Computed values

bare TiN(100), bis(dimethylamino)dimethylsilane adsorbed, 1.16 nm² cell, gas at 10 Pa | transition-state theory on optB88-vdW//r2SCAN+rVV10 (remark: not checked against measurements) | log10 of the equilibrium fractional coverage by the intact molecule, ignoring reactions (250 °C) -3.9
gaseous CdBr, name: cadmium monobromide | ωB97X-D3(BJ) | zero-point energy 0.014 eV | harmonic wavenumber 233 cm-1